First-principles data

| crystal | space group | system | theory | H2O adsorption energy E_ads calculated within the random-phase approximation (RPA) [eV] |
|---|---|---|---|---|
| orthorhombic MgGaF5 | #20 | (010) surface plane, sites: 1 | the study of adsorption in the RPA (on RPBE's orbitals and r2SCAN's structures) | -1.52 |